Simulation summary

Calculations on an O atom (bonded to 1 In, 2 Ga and 1 Zn; 3.70 Å from the defect) at interstitial H (charge +1; as a hydroxyl; nearest metals In at 2.6 Å, In at 2.6 Å, In at 2.7 Å, Ga at 2.8 Å and Ga at 2.8 Å) in a-InGaZnO4 (low density, 5.53 g/cc) with LAK on r2SCAN geometries (remark: such values missed their lab check; a learned potential made the glass; includes a lasting rearrangement of the glass) yield a C_Q (e²qQ/h) of ¹⁷O of -2.39 MHz.

With r2SCAN, we obtain for an O atom (bonded to 2 Ga and 2 Zn at 1.91 to 2.06 Å) in amorphous Ga-Zn mixed oxide with a molar Ga-to-Zn ratio of 5:1 (undefected host, quenched structure no. 2) (remark: such values missed their lab check; a learned potential made the glass) a C_Q (e²qQ/h) of ¹⁷O of 3.12 MHz and an electric field gradient asymmetry parameter of 0.79.